* AlAs3GaIn4P3 (space group Cm): GGA-PBEsol conduction-band effective mass 0.04 m_0
* Cl3Cs2F3Si (space group Fmm2): GGA-PBEsol conduction-band effective mass 0.57 m_0
* PbZnTe2 (space group P63mc): DFT-LDA (remark: doubtful: the gap is so narrow that the bands may be inverted) conduction-band effective mass 0.25 m_0
* Bi4S3Te3 (space group Cm): DFT-LDA conduction-band effective mass 0.40 m_0
* Ga9In3S9Se2Te (space group P31m): PBE+D3(BJ) conduction-band effective mass 0.17 m_0
* Al2AsGaSb2 (space group Imm2): PBE+D3(BJ) (remark: doubtful) conduction-band effective mass 0.16 m_0
* ordered ScZnIn0.5Ga0.5O4 (space group Cm): DFT-LDA conduction-band effective mass 0.26 m_0
* ordered Sc0.125Ga0.125Al0.75N (space group F-43m): AM05 conduction-band effective mass 0.51 m_0